First-principles data

Crystal; System; Functional; Remark; Shortest As-Si distance from the solute [Å]; Shortest As-Mo distance from the solute [Å]; Shortest As-N distance from the solute [Å]; Bader charge of the As solute [e]; Hirshfeld magnetic moment of the As solute [μB]; Voronoi volume of the As solute [Å³]
As substituting for Si at the tetragonal MoSi2(110)/N-terminated TiN(111) coincidence interface; preferred site, area per solute 0.71 nm², surface cell ratio 4:9, relative rotation 0.1°, residual TiN strain 0.9% / 0.6%; r2SCAN; an idealized interface, with no sites tried inside the TiN; 2.58; 2.65; 3.35; -0.44; 0.00; 17.7